Simulation summary

## monoclinic HfO2, point defect Ag(Hf), spin state with total moment 0 μB for defect charge +1 and 1 μB for defect charge 0
DFT-HSE06 results
remark: one charge is never the lowest (negative U); such energies were too low in their lab check
vertical emission energy for radiative electron capture at charge state +1: 2.68 eV